| Crystal | System | Method | Remark | log₁₀ of the Arrhenius prefactor for the surface reaction starting from the adsorbed state, in s⁻¹, at 250 °C | log k (base 10, k in s⁻¹) for the surface reaction from the adsorbed state at 250 °C |
|---|---|---|---|---|---|
| Si(100)-(2×1) with two Cl per dimer, one on each dimer atom | reaction GeH4 → GeH3* + H* (opening one of the surface's Si-Si bonds), 1.18 nm² supercell, gas pressure 10 Pa | transition-state theory on r2SCAN+rVV10 | this method missed its lab check on sticking probabilities; an approximate top, which may be no true saddle | 11.3 | -8.8 |
| clean TiN(100) | reaction Mo(PhEt)2 → Mo(PhEt)* + PhEt* (Mo(PhEt)2 = bis(ethylbenzene)molybdenum), 1.16 nm² supercell, gas pressure 10 Pa | transition-state theory on r2SCAN+rVV10 | this method missed its lab check on sticking probabilities; from a constrained structure, not a true saddle; with estimated vibrations | 12.4 | 1.3 |